We ran r2SCAN on a neutral Ge-on-Ru antisite defect in Co3Ge3RuSi (#146) (32-atom cell, from the pure elements) (remark: doubtful: it includes the strain energy of another functional's geometry) and found that its formation energy is 4.0 eV.
We ran PBEsol on AgF8LiU (#119) and found that its volume is 15 Å³ per atom.
When Ag3AsS4 (#121) is calculated with HSE06, the electron effective mass is 0.20 electron masses.
We ran LDA on the (10-11) surface of Ni2CuSn4 (R-3m) (3.6 Å film) and found that its work function is 4.4 eV.
We ran r2SCAN on Ba4HfO8Zr (#65) and found that its formation energy is -3.5 eV per atom.
We ran r2SCAN on a (11-20)-oriented surface of PdTe (#160) (16.6 Å film) and found that its work function is 4.9 eV.
We ran r2SCAN on Cu5Pd5Y2 (#47) and found that its lattice constant a is 4.319 Å, its lattice constant b is 4.997 Å and its lattice constant c is 8.921 Å.
When a (10-10)-oriented surface of Al5N6Sc (#157) (4.8 Å film) is calculated with LDA, the ionization energy is 5.9 eV.
When Bi substituting for Pb in zero-dimensional perovskite Cs4PbBr6 (R-3c) (1 in 4) is calculated with PET-OMat-S (machine-learned potential), the substitution energy is 1.3 eV.
We ran optB86b-vdW on a neutral Pt interstitial in Ag3PtF7 (Cm) (33-atom cell, from the pure elements) (remark: doubtful: it includes the strain energy of another functional's geometry) and found that its formation energy is 1.7 eV.
When Cl2Ni3O10Se4 (#12) is calculated with r2SCAN+rVV10 (remark: not the ground state), the largest spin moment on one atom is 1.680 μB.
We ran r2SCAN on Zr2TiFe2Cu (I4/mmm) and found that its density is 7.343 g/cm³, its mean distance to the nearest neighbour is 2.658 Å, its lattice constant a is 4.374 Å, its lattice constant c is 19.18 Å, its mean distance from Zr to its 8 nearest neighbours is 2.713 Å and its mean distance from Ti to its 8 nearest neighbours is 2.703 Å.
We ran PBEsol on neutral H at an interstitial site in Si2Sr (#166) (24-atom cell) and found that its density of states within about 0.4 eV of the Fermi level is 0.229 states/eV per atom.
When Gd5O12V2 (#5) is calculated with r2SCAN (remark: doubtful), the calculated widest gap near the Fermi level is 0.903 eV.
When Mg8RuRh3Ir2Au2 (Pm) is calculated with optB88-vdW, the density of states within about 0.4 eV of the Fermi level is 0.550 states/eV per atom.
When a neutral Mo interstitial in CMoN3Ti7 (#8) (36-atom cell) is calculated with r2SCAN, the density of states within about 0.4 eV of the Fermi level is 0.507 states/eV per atom.
We ran PBEsol on a Ta-for-Hf substitution in CHf2In MAX phase (#194) (6.25% Ta) and found that its density of states within about 0.4 eV of the Fermi level is 0.272 states/eV per atom.
We ran PET-OMat-S (machine-learned potential) on Cd2HgSeTe2 (#36) (remark: without LO-TO splitting) and found that its highest zone-center phonon is 168 cm⁻¹.
When C7Ge (#8) is calculated with GFN1-xTB (tight binding), the volume is 7 Å³ per atom.
When a sheet of YI3 (R-3) (2 layers) is calculated with HSE06+D3, the ionization energy is 7.2 eV.
We ran HSE12 on the neutral Hf vacancy in CHf2Mg (#194) (32-atom cell) and found that its density of states within about 0.4 eV of the Fermi level is 0.428 states/eV per atom.
We ran WC on the (110) surface of TiAu3Zn2 (P4/mmm) (8.6 Å film) (remark: doubtful: it includes the strain energy of another functional's geometry) and found that its surface energy is 1.6 J/m².
We ran PBEsol on a Ti-for-Ta substitution in MoTaW4 (#11) (1 in 4) and found that its density of states within about 0.4 eV of the Fermi level is 0.430 states/eV per atom.
We ran r2SCAN on a neutral Au vacancy (site 2 of 2) in Ba2Au3Cu (Fmmm) (36-atom cell, from the pure elements) and found that its formation energy is 1.3 eV.
We ran SOGGA on Co6LiNi2Zr6 (#71) (remark: doubtful: it includes the strain energy of another functional's geometry) and found that its energy of mixing from Zr2Co2Li and Zr2Co2Ni in the Immm structure is -0.156 meV/atom.
We ran vdW-DF3-opt2 on a Nb-for-vanadium substitution (14-fold site) in CrV3 (#123) (1 in 24) and found that its density of states within about 0.4 eV of the Fermi level is 1.354 states/eV per atom.
When a (001)-oriented surface of ordered Ga0.5Al0.5Cl2 (#14) (14.1 Å film) is calculated with PBEsol, the calculated smallest direct gap is 4.303 eV.
We ran r2SCAN on a (100)-oriented surface of Au8Pd3 (#12) (8.6 Å film) and found that its density of states within about 0.2 eV of the Fermi level is 0.294 states/eV per atom.
We ran LDA on CGe3Si3Sn (#25) and found that its density of states within about 0.4 eV of the Fermi level is 0.142 states/eV per atom.
Experiment gives undoped In2O3 (corundum (α), R-3c) an optical gap of 3.7 eV. We ran PBEsol on Si substituting for O in corundum-type In2O3 (R-3c) (1 in 18) and found that its calculated widest gap near the Fermi level is 0.204 eV and its calculated gap between filled and empty levels is 0.204 eV.
We ran DD-r2SCANH on an As-for-P substitution in Li5PS (#123) (1 in 8) and found that its calculated widest gap near the Fermi level is 2.732 eV and its calculated gap between filled and empty levels is 2.732 eV.
We ran PBEsol on Ni substituting for Au in PtAu2Zn (P4/mmm) (1 in 16) and found that its density of states within about 0.4 eV of the Fermi level is 0.259 states/eV per atom.